Task: estimate the r²SCAN result for tetragonal Nb5Si3 [I4/mcm].
Answer: reflectance (450 nm) 51 %, reflectance (550 nm) 53 %, reflectance (633 nm) 57 % and reflectance (650 nm) 57 %

Q: What does r²SCAN give for Mg2Pd2Al [C2/c]?
A: The reflectance (450 nm) is 60 %, the reflectance (550 nm) is 68 %, the reflectance (633 nm) is 70 % and the reflectance (650 nm) is 70 %.